DFT results

## amorphous InGaZnO$_{4}$ with 6.9 OH/nm², band of the bend of OH bonded to Ga and In (mixed with the bend of OH bonded to two Zn; the 3rd highest in wavenumber of 4 such; one mode per cell) at the reacting site after the step O-H* + O-WF5* → (O)2WF4* + HF (earlier: WF6 binds at O-H and loses F as HF), 1.2 nm² per periodic cell
rev-vdW-DF2 results
remark: such values missed their lab check in r2SCAN+rVV10; one small patch, and a learned potential made the glass; the product may have lower forms
harmonic wavenumber: 897 cm-1